DFT results

r2SCAN shifted to the HSE06 gap predicts that B6 Ba2 O12 Zn1 (P-1, No. 2) has a refractive index at 589 nm nearly normal to the ab plane of 1.60, a refractive index for 589 nm light polarised at an angle of 8° to the a-axis of 1.69 and a refractive index at 589 nm for light polarized at 22° to b of 1.69. r2SCAN+rVV10 shifted to the HSE06 gap predicts that Bi3CmS6 (P21/m, No. 11) has a refractive index at 589 nm nearly normal to the bc plane of 3.59, a RI at 589 nm (along b) of 3.64 and a refractive index (589 nm, 6° from c) of 3.70.